| Crystal | Case | Theory | Remark | Fermi-referenced Ni 2p3/2 XPS binding energy calibrated to a single measured peak [eV] |
|---|---|---|---|---|
| NiSi(010) (clean surface, Pnma indexing, b = shortest axis) | surface Ni atom (bonded to 5 Si, and to Si of the adsorbate; level with the adsorbate-free surface's top heavy atom) beside reacted Si2H6 (split into H4Si2 (on Ni) and 2 × H (on Si)), coverage 0.89 per nm² | PBEsol ΔSCF on r2SCAN+rVV10 geometries | its lab check passed, but had no case like this; the thin slab distorts; the surface is metastable, as it has a lower form; its calibration, in a metal, may not carry over; other products may be lower | 853.26 |